Simulation summary

r2SCAN run on Pd7Au5 (40-1) surface (C2/m, monoclinic) finished: surface energy = 1.39 J/m2